Formula; Symmetry; System; Functional; ε(0); experiment
ceria (CeO₂); No. 225; +2% biaxial strain in (111), no Poisson relaxation; PBEsol; 32.8; unstrained CeO2 (Fm-3m): static permittivity = 26 (bulk)